First-principles data

According to r2SCAN, CsAgAu2Se2 (C2/m) (C2/m-ordered, unlike-pair fraction 33%) has a relative energy taking the C2/m atomic ordering with 67% unlike-species pairs as zero of 11.03 meV atom⁻¹.